Simulation summary

GGA-PBE gives a C dopant on a N site in WC-type niobium nitride (P-6m2, #187) (12.5% C doping, -0.5% biaxial strain in the (0001) plane) (remark: doubtful) an average DOS within approximately ±0.4 eV of the Fermi level of 0.250 states/eV per atom.
revPBE gives a neutral Se vacancy in PdSe2 (Pa-3) (24-atom cell) an average DOS within approximately ±0.4 eV of the Fermi level of 0.595 states/eV per atom.